{"compound": "Pt6Si5", "space_group": "P21/m", "system": "(100) surface", "method": "r2SCAN meta-GGA", "surface energy [J/m²]": 1.52}
{"compound": "ThB2C", "space_group": "R-3m", "method": "r2SCAN meta-GGA", "volume [Å³ per atom]": 12.4}